With r2SCAN+D3(BJ), we obtain for C₁₆H₁₂Se₂ [P2₁/c] a hole mass (harmonic mean over directions) of 5.000 m_e.

Calculations on BiCoRbCl₆ [P312] (ISPIN = 1) with PBEsol yield a volume of 29.8 Å³/atom.

Calculations on C₈H₁₈As₂O₄ [C2/m] with HSE06+D3(BJ) (remark: doubtful: it includes the strain energy of another functional's geometry) yield a formation energy of -0.35 eV/atom.

Calculations on ScSrBaSbO₆ [R3] (at the lattice parameters of BaSrScBiO₆) with PBEsol (remark: doubtful) yield a hole mass (harmonic mean over directions) of 2.171 m_e.

With HISS, we obtain for Au₄Y₄SiGe₃ [Cm] ((010) biaxial strain, ε = +2.4%) a density of states within about 0.4 eV of the Fermi level of 0.297 states/eV per atom.

Calculations on AuZrSb [Pnma] with r2SCAN yield a density of states within about 0.4 eV of the Fermi level of 0.410 states/eV per atom, a shear modulus (Hill average) of 32.87 GPa, a Young's modulus (Hill average) of 89.37 GPa, a Poisson's ratio (Hill average) of 0.359, a longitudinal speed of sound in a polycrystal of 3.771 km/s and a transverse speed of sound in a polycrystal of 1.766 km/s.

Calculations on NbCo3Te4 [P-43m] with PET-OMat-S (machine-learned potential) yield a bulk modulus of 36 GPa.

Calculations on GaV₂S₄ [I4₁/amd] (+1% uniaxial deformation along [110]) with HSE06 yield a largest spin moment on one atom of 2.070 μB.

Calculations on Ni₂MnZr₂ [Immm] with r2SCAN yield a volume of 16.2 Å³/atom.

Calculations on Ga₄AgNi [P4/mmm] with PBEsol yield a volume of 16.6 Å³/atom.

With PET-MAD-S 1.6 (machine-learned potential), we obtain for AlV₂TaNb₂ [C2/m] (sheared by +4.5% between the [001] and [010] axes) an energy relative to the unstrained cell of 6.630 meV/atom and a shear stress of 2.815 GPa.

With EAM (force field), we obtain for Pt3Au8 [C2/m] a shear modulus (Hill average) of 30.08 GPa, a Young's modulus (Hill average) of 85.67 GPa, a Poisson's ratio (Hill average) of 0.424, a longitudinal speed of sound in a polycrystal of 3.376 km/s, a transverse speed of sound in a polycrystal of 1.227 km/s and an elastic Debye temperature of 163.5 K.

With vdW-DF3-opt1, we obtain for GaInCu₂Ag₂Sc₂ [P4̄m2] a volume of 16.5 Å³/atom.

With PET-OMat-S (machine-learned potential), we obtain for Mn₃W₅ [P4/mmm] a volume of 14.4 Å³/atom.

Calculations on GdAsO4 [I41/a] with r2SCAN yield a net magnetic moment of 1.17 μB/atom.

Calculations on Cd2MgS3 [Cc] with HSE06 yield a theoretical band gap of 2.74 eV.